First-principles data

formula & space group & functional & result \\
\hline
InSe (0001) [P6$_3$/mmc]/SrZn$_2$P$_2$ (0001) junction & - & r²SCAN+rVV10 with HSE06 band edges & valence band offset (InSe relative to SrZn$_2$P$_2$) -1.26 eV; conduction band offset (InSe relative to SrZn$_2$P$_2$) -1.58 eV \\
AlGaN$_2$ (100) [wurtzite (11-20)]/ZrS$_3$ (001) junction & - & r²SCAN+rVV10 with HSE06 band edges & valence band offset (AlGaN$_2$ relative to ZrS$_3$) 0.0364 eV; conduction band offset (AlGaN$_2$ relative to ZrS$_3$) 2.46 eV \\
TiS$_3$ (001)/CdP$_2$ (010) junction, coincidence cell 2 & - & r²SCAN+rVV10 with HSE06 band edges & valence band offset (TiS$_3$ relative to CdP$_2$) -0.558 eV; conduction band offset (TiS$_3$ relative to CdP$_2$) -1.59 eV \\
SrCuSF & P4/nmm & an optimally tuned hybrid (PBE-based, with a spin-orbit correction) & calculated difference between the minimum direct gap and the fundamental gap with the optimally tuned hybrid functional 0.00 eV \\